Computed values

CCSD(T)-corrected RPA+rSE//r²SCAN+rVV10 predicts that CO-adsorbed α-cristobalite SiO2 (101) surface, 4.9 single silanol groups/nm² (intact molecule, surface coverage 0.61 nm^-2) (remark: this method missed its lab check) has an Ead (negative values indicate attraction to the surface) of -0.18 eV. HSE06-D3//r²SCAN+rVV10 predicts that HNMe2 adsorbed on bare Si0.5Ge0.5(100), with buckled dimers (p(2×2)) (coverage 0.82 per nm², intact) (remark: the same calculation in r2SCAN+rVV10 missed its lab check; one random arrangement of the alloy) has an Ead (negative values indicate attraction to the surface) of -2.01 eV. RPBE//rev-vdW-DF2 predicts that MoOBr2 on the Si-terminated (110) surface of Mo5Si3 (remark: the same calculation in rev-vdW-DF2 missed its lab check) has an adsorption energy, with more negative values meaning stronger binding of -2.52 eV and a formation energy relative to Mo(s), HBr(g), H2O(g) and H2(g) of -2.11 eV. RPBE//rev-vdW-DF2 predicts that AlCpCl2 adsorbed on Al-terminated θ-CuAl2(001) (remark: the same calculation in rev-vdW-DF2 missed its lab check) has an adsorption energy, with more negative values meaning stronger binding of -0.79 eV and a formation energy relative to Al(s), CH4(g), HCl(g) and H2(g) of 3.64 eV. optB88-vdW//rev-vdW-DF2 predicts that MoO2F adsorbed on Mo(111) (remark: the same calculation in rev-vdW-DF2 missed its lab check) has an adsorption energy, with more negative values meaning stronger binding of -6.58 eV and a formation energy relative to Mo(s), HF(g), H2O(g) and H2(g) of -5.05 eV. r²SCAN+rVV10 gives Ru(acac)3 adsorbed on Ru(0001), with a full layer of H in fcc hollows (coverage 0.63 per nm², intact) (remark: not checked against measurements) an Ead (negative values indicate attraction to the surface) of -0.90 eV. r²SCAN+rVV10 predicts that SiH2Cl2 adsorbed on an isolated graphene sheet (intact molecule, surface coverage 0.77 nm^-2) (remark: not checked against measurements) has an Ead (negative values indicate attraction to the surface) of -0.33 eV. RPBE//rev-vdW-DF2 predicts that Al(acac)(CH3)2 adsorbed on Al/Co-terminated CoAl(110) (acac: acetylacetonate) (remark: the same calculation in rev-vdW-DF2 missed its lab check) has an adsorption energy, with more negative values meaning stronger binding of 0.51 eV and a formation energy relative to Al(s), CH4(g), H2O(g) and H2(g) of 6.30 eV. RPBE-D3//r²SCAN+rVV10 gives adsorbed SiH4 on a bare α-MoO3 (010) surface (intact molecule, surface coverage 0.77 nm^-2) (remark: not checked against measurements; at best metastable, as a reacted form is lower in r2SCAN+rVV10) an Ead (negative values indicate attraction to the surface) of -0.17 eV. r²SCAN+rVV10 predicts that HCl on Cl- and NH-terminated β-Si3N4(0001) (6.0 and 6.0 per nm², respectively) (intact molecule, surface coverage 0.67 nm^-2) (remark: not checked against measurements) has an Ead (negative values indicate attraction to the surface) of -0.16 eV. r²SCAN+rVV10 predicts that iPrOH adsorbed on bare InP(110) (coverage 0.68 per nm², intact) (remark: this method missed its lab check) has an Ead (negative values indicate attraction to the surface) of -1.15 eV. r²SCAN+rVV10 predicts that O2 adsorption on fluorinated monoclinic HfO2(001), bridging F coverage 7.6 nm⁻² (intact molecule, surface coverage 0.95 nm^-2) (remark: not checked against measurements; one of several forms of this termination; the surface is metastable, as it has a lower form) has an Ead (negative values indicate attraction to the surface) of -0.29 eV. RPA+rSE@PBEsol//r²SCAN+rVV10 gives AlMe3 adsorbed on a free monolayer of h-BN (intact molecule, surface coverage 0.74 nm^-2) (remark: not checked against measurements; counts from the monomer, though the vapour can be largely dimers) an Ead (negative values indicate attraction to the surface) of -0.56 eV. r²SCAN+rVV10 gives CH4 adsorbed on Si(100)-(2×1), with one F on each dimer atom (coverage 0.85 per nm², intact) (remark: not checked against measurements) an Ead (negative values indicate attraction to the surface) of -0.13 eV. r²SCAN+rVV10//rev-vdW-DF2 gives C2H2 adsorbed on Mo/N-terminated β-Mo2N(001) (remark: the same calculation in rev-vdW-DF2 missed its lab check) an adsorption energy, with more negative values meaning stronger binding of -2.93 eV and a formation energy (reference species: CH4(g), H2(g)) of 1.98 eV. optB88-vdW//rev-vdW-DF2 predicts that CH3CH2CH2CH3 adsorbed on Si-terminated TiSi2(111) (Strukturbericht C54) (remark: the same calculation in rev-vdW-DF2 missed its lab check) has an adsorption energy, with more negative values meaning stronger binding of -0.47 eV and a formation energy (reference species: CH4(g), H2(g)) of 1.49 eV.